formula & space group & system & method & remark & result \\
\hline
polar orthorhombic ZrO$_{2}$ (space group 29) with cation-site Ba at 3.12% and compensating O vacancies on 1.56% of the O sublattice & - & (001) film, 0% biaxial strain, one Zr$_{31}$BaO$_{63}$ SQS & r2SCAN+rVV10 & - & volumetric mass density 6.025 g/cm3; effective frequency of the polar phonons 300 cm⁻¹ \\
vacancy-compensated HfO$_{2}$:Al (space group Pca21, 6.25 at.% Al on a cation basis, 1.56% of O sites empty, dopants filling neighboring cation planes ⊥ c in turn) & - & Hf$_{30}$Al$_{2}$O$_{63}$ supercell, zero stress & r2SCAN+rVV10 & - & volumetric mass density 10.126 g/cm3; effective frequency of the polar phonons 305 cm⁻¹ \\
polar orthorhombic (Pca21) Hf0.5Zr0.5O2 with Mg on 3.12% of the cation sites, compensating vacancies on 1.56% of the O sites and uncompensated vacancies on 3.12% of the O sites & - & stress-free, one quasi-random Zr16Hf15MgO61 cell & r2SCAN+rVV10 & - & volumetric mass density 8.008 g/cm3; effective frequency of the polar phonons 301 cm⁻¹ \\
NiSi2 & Fm-3m & randomly placed Si atoms on Ni sites, 5.8 per 100 lattice sites, or 17% of the Ni sites & DFT-PBEsol & a cell changed shape, which a film might not allow & crystallographic density D$_{x}$ 4.46 g/cm3; volume change relative to the perfect crystal with the same number of lattice sites (uncertainty at least 0.5 percentage points) 4.1 % \\